## bare monoclinic ZrO2(001), surface Zr atom (bonded to 6 O, and to S of the adsorbate; 1.1 Å below the adsorbate-free surface's top heavy atom) beside reacted EtSH (split into C2H5S (on Zr) and H (on O)), coverage 0.93 per nm²
HSE06 ΔSCF on r²SCAN+rVV10 geometries results
remark: its lab check passed, but had no case like this; the surface is metastable, as it has a lower form; its calibration, in a metal, may not carry over; other products may be lower; less sure for a transition metal in a compound
Zr 3d5/2 core ionization energy (relative to the vacuum level of the surface with no adsorbate, calibrated using one experimental peak): 187.40 eV